DFT results

With r²SCAN+U shifted to the HSE06 gap, we obtain for TiCr2FeO6 [P1] a zero-frequency electronic refractive index of 2.36, a clamped-ion dielectric permittivity ε(∞) of 5.56, a refractive index n (λ = 589 nm) of 2.55, a double refraction at long wavelengths of 0.077, a birefringence Δn at 589 nm of 0.197 and a direct optical absorption onset E_onset at 1 μm⁻¹ of 2.23 eV.

Calculations on CuEr2Ge6 [Amm2] with DFT (r2SCAN) yield a ρλ along the worst axis of 36.0 ×10⁻¹⁶ Ω m².

With DFT (r2SCAN), we obtain for BiGaRh2S6 [P21/m] an electron effective mass mn* (density of states) of 2.5 m₀, a 300 K effective density of conduction-band states NC of 1e+20 cm^-3, an energy separation to the next conduction band of 0.06 eV, a hole effective mass mh* of 1.3 m₀, a DOS effective mass m*_DOS (holes) of 1.5 m₀ and a 300 K effective density of valence-band states NV of 4.7e+19 cm^-3.

Calculations on CdK2Si [Cmcm] with hybrid DFT (HSE06) yield a calculated energy band gap of 0.42 eV.

Calculations on Sn2Pd6P [P-62m] with DFT (r2SCAN) yield an average Bader charge of Pd of -0.23 e, an average Bader charge of Sn of 0.69 e and an average Bader charge of P of -0.02 e.

Calculations on C9H13N3O4 [P-1] with r²SCAN+rVV10 shifted to the HSE06 gap yield a direct optical absorption onset E_onset at 1 μm⁻¹ of 4.32 eV, a calculated blueshift of the absorption onset from the bandgap of 0.28 eV, a direct optical absorption onset E_onset at 10 μm⁻¹ of 4.41 eV, a direct optical absorption coefficient α at λ = 589 nm of 0.00 per μm and an ideal solar cell efficiency η (thickness L = 0.5 μm, direct absorption) of 0.0 %.

With DFT (r2SCAN), we obtain for YAu6Si2 [P4/mmm] a λ at the reflectance dip of 480 nm and a reflectivity at the dip of 48 %.

With DFT (r2SCAN), we obtain for InPd9Sb2 [P4/mmm] an Im ε_inter at ħω = 3 eV of 12 and an Im ε_inter at ħω = 5 eV of 6.4.